Simulation summary

4H-SiC(0001)–H (one H per topmost Si) after I substitution at 12.2 sites per nm², 0.98 nm² cell
functional: r2SCAN+rVV10
remark: a rebuilt layer, which a real surface needn't reach; from a provisional projection; on the hexagonally stacked one of this polytype's two terraces
initial-state average ICOHP of the back bonds to C left unbroken, for surface Si that gains 1 added I neighbors: -7.02 eV
mean ICOHP of the intact Si–C back bonds after modification, for surface Si bonded to 1 added I: -7.58 eV